CrMoPt6 [#187]
functional: MACE-MPA-0 (machine-learned potential)
E_form: -0.2 eV per atom

MgLaSn [#139]
functional: GGA-PBEsol
E_form: -0.6 eV per atom

Zr4RuRh3 [#38]
functional: GGA-PBEsol
E_form: -0.7 eV per atom

ordered Fe5Sn0.5Si0.5 [#12]
functional: GGA-PBEsol
E_form: 0.0 eV per atom

Pd8Si2S [C2/m]
functional: TM
remark: doubtful: it includes the strain energy of another functional's geometry
E_form: -0.5 eV per atom

Pt6Al5In3Si [#146]
functional: r²SCAN
E_form: -0.8 eV per atom

Ti3NbFe2 [#123]
functional: GGA-PBEsol
E_form: -0.3 eV per atom

V4O2H7F [#1]
functional: GGA-PBEsol
E_form: -0.6 eV per atom

Cu2ZnSiS2Te2 [#42]
functional: r²SCAN
E_form: -0.4 eV per atom

InGa4As2Sb3 [#160]
functional: r²SCAN
E_form: -0.3 eV per atom

Y4Ga2O [I4/mmm]
functional: BEEF-vdW
remark: doubtful: it includes the strain energy of another functional's geometry
E_form: -1.2 eV per atom

Mg5HfAg4 [P4/mmm]
functional: r²SCAN
E_form: -0.1 eV per atom